Simulation summary

YScGaN3 (space group Imm2) (at 10 GPa) was studied in PBEsol, where its a-axis lattice constant equals 3.150 Å, its unit cell dimension b equals 4.580 Å, its lattice constant c equals 9.347 Å, its density ρ equals 6.048 g/cc, its mean nearest-neighbour distance equals 2.164 Å and its minimum distance from Sc to its nearest neighbors equals 2.150 Å.

NiCoRuSi6 (space group P3m1) (-1.5% biaxial strain in the (0001) plane) was studied in LDA (remark: doubtful), where its E_strain equals 5.299 meV atom⁻¹ and its mean in-plane stress σ_∥ (positive = tensile) equals -2.527 GPa.